{"formula": "PdBaI₄O₁₂", "sg": "P1", "xc": "PBEsol+DMFT", "largest screened d-shell local moment in the paramagnetic phase [μ_B]": 0.037, "highest instantaneous on-site magnetic moment of the d electrons [μ_B]": 0.786}
{"formula": "Fe₃W₂Si", "sg": "P6₃/mmc", "case": "Hf_W, 25% Hf doping", "xc": "PBEsol+DMFT", "largest screened d-shell local moment in the paramagnetic phase [μ_B]": 0.848, "highest instantaneous on-site magnetic moment of the d electrons [μ_B]": 1.907}
{"formula": "MoReV₂S₈", "sg": "Pmm2", "case": "neutral Hᵢ, supercell size: 24 atoms", "xc": "PBEsol+DMFT", "largest screened d-shell local moment in the paramagnetic phase [μ_B]": 0.203, "highest instantaneous on-site magnetic moment of the d electrons [μ_B]": 1.790}
{"formula": "RhFeSe₂", "sg": "P-4m2", "case": "free-standing 2D crystal, N = 2 layers", "xc": "PBEsol+DMFT", "largest screened d-shell local moment in the paramagnetic phase [μ_B]": 0.446, "highest instantaneous on-site magnetic moment of the d electrons [μ_B]": 1.959, "quasiparticle mass enhancement": 1.402}
{"formula": "VRbOBr₄", "sg": "C2", "case": "neutral Oᵢ, supercell size: 28 atoms", "xc": "PBEsol+DMFT", "largest screened d-shell local moment in the paramagnetic phase [μ_B]": 0.000, "highest instantaneous on-site magnetic moment of the d electrons [μ_B]": 1.595}
{"formula": "B2 FeCo", "sg": "Pm-3m", "xc": "PBEsol+DMFT", "largest screened d-shell local moment in the paramagnetic phase [μ_B]": 2.318, "highest instantaneous on-site magnetic moment of the d electrons [μ_B]": 2.619}
{"formula": "Fe₁₁Ge₅", "sg": "Pm-3m", "xc": "PBEsol+DMFT", "largest screened d-shell local moment in the paramagnetic phase [μ_B]": 2.481, "highest instantaneous on-site magnetic moment of the d electrons [μ_B]": 2.700}
{"formula": "Mn2RhGa", "sg": "F-43m", "case": "Ge substituting for Ga, 1 in 8", "xc": "PBEsol+DMFT", "remark": "not the ground state", "largest screened d-shell local moment in the paramagnetic phase [μ_B]": 3.205, "highest instantaneous on-site magnetic moment of the d electrons [μ_B]": 3.447}
{"formula": "GaZnMn₄C₂", "sg": "P-6m2", "case": "(11-20) slab, 4.3 Å thick film", "xc": "PBEsol+DMFT", "largest screened d-shell local moment in the paramagnetic phase [μ_B]": 2.748, "highest instantaneous on-site magnetic moment of the d electrons [μ_B]": 3.091}
{"formula": "Co₃Ta", "sg": "I4/mmm", "xc": "PBEsol+DMFT", "largest screened d-shell local moment in the paramagnetic phase [μ_B]": 0.431, "quasiparticle mass enhancement": 1.633}
{"formula": "Ga₄Mn₂Sc", "sg": "I4/mmm", "case": "(101) slab, 4.0 Å thick film", "xc": "PBEsol+DMFT", "largest screened d-shell local moment in the paramagnetic phase [μ_B]": 3.725, "highest instantaneous on-site magnetic moment of the d electrons [μ_B]": 3.839}
{"formula": "NiZr₄Ge", "sg": "I422", "case": "(100) slab, 6.5 Å thick film", "xc": "PBEsol+DMFT", "largest screened d-shell local moment in the paramagnetic phase [μ_B]": 0.052, "highest instantaneous on-site magnetic moment of the d electrons [μ_B]": 1.036, "quasiparticle mass enhancement": 1.031}
{"formula": "NiCo₂PdGe₂", "sg": "P3m1", "case": "(11-20) slab, 4.0 Å thick film", "xc": "PBEsol+DMFT", "largest screened d-shell local moment in the paramagnetic phase [μ_B]": 1.117, "highest instantaneous on-site magnetic moment of the d electrons [μ_B]": 1.674, "quasiparticle mass enhancement": 2.842}
{"formula": "Ni2GeO4", "sg": "Fd-3m", "case": "P substituting for Ge, 1 in 8", "xc": "PBEsol+DMFT", "largest screened d-shell local moment in the paramagnetic phase [μ_B]": 1.879, "highest instantaneous on-site magnetic moment of the d electrons [μ_B]": 1.912}
{"formula": "KV5S8", "sg": "C2/m", "xc": "PBEsol+DMFT", "largest screened d-shell local moment in the paramagnetic phase [μ_B]": 1.688, "highest instantaneous on-site magnetic moment of the d electrons [μ_B]": 2.307}
{"formula": "In₂Pd₂Sc", "sg": "P-3m1", "case": "(0001) slab, 10.9 Å thick film", "xc": "PBEsol+DMFT", "largest screened d-shell local moment in the paramagnetic phase [μ_B]": 0.015, "highest instantaneous on-site magnetic moment of the d electrons [μ_B]": 0.726, "quasiparticle mass enhancement": 1.003}
{"formula": "ilmenite-type zinc metagermanate", "sg": "R-3", "case": "Cr_Zn, substituted fraction x = 1/8", "xc": "PBEsol+DMFT", "largest screened d-shell local moment in the paramagnetic phase [μ_B]": 3.868, "highest instantaneous on-site magnetic moment of the d electrons [μ_B]": 3.914}
{"formula": "MnInI₃", "sg": "C2/m", "case": "(001) slab, 10.6 Å thick film", "xc": "PBEsol+DMFT", "remark": "not the ground state", "largest screened d-shell local moment in the paramagnetic phase [μ_B]": 4.837, "highest instantaneous on-site magnetic moment of the d electrons [μ_B]": 4.854}
{"formula": "SnCr₄Se₈", "sg": "R-3m", "case": "neutral Vac_Cr (site 1 of 2), supercell size: 26 atoms", "xc": "PBEsol+DMFT", "largest screened d-shell local moment in the paramagnetic phase [μ_B]": 3.147, "highest instantaneous on-site magnetic moment of the d electrons [μ_B]": 3.392}
{"formula": "NbSiBi", "sg": "P4/nmm", "xc": "PBEsol+DMFT", "largest screened d-shell local moment in the paramagnetic phase [μ_B]": 0.000, "highest instantaneous on-site magnetic moment of the d electrons [μ_B]": 1.730, "quasiparticle mass enhancement": 1.077}
{"formula": "RhMnSrGe₂", "sg": "I-4m2", "xc": "PBEsol+DMFT", "largest screened d-shell local moment in the paramagnetic phase [μ_B]": 2.601, "highest instantaneous on-site magnetic moment of the d electrons [μ_B]": 3.020}
{"formula": "AlCoY₃S₇", "sg": "P6₃", "case": "neutral Al_Y, supercell size: 24 atoms", "xc": "PBEsol+DMFT", "largest screened d-shell local moment in the paramagnetic phase [μ_B]": 1.505, "highest instantaneous on-site magnetic moment of the d electrons [μ_B]": 1.749}
{"formula": "ordered Zr₀.₅Ti₀.₅NbI₆", "sg": "C2/m", "xc": "PBEsol+DMFT", "largest screened d-shell local moment in the paramagnetic phase [μ_B]": 1.828, "highest instantaneous on-site magnetic moment of the d electrons [μ_B]": 2.311}
{"formula": "melilite-type MnSr₂Ge₂O₇", "case": "neutral Vac_O (site 1 of 3), supercell size: 48 atoms", "xc": "PBEsol+DMFT", "largest screened d-shell local moment in the paramagnetic phase [μ_B]": 4.836, "highest instantaneous on-site magnetic moment of the d electrons [μ_B]": 4.852}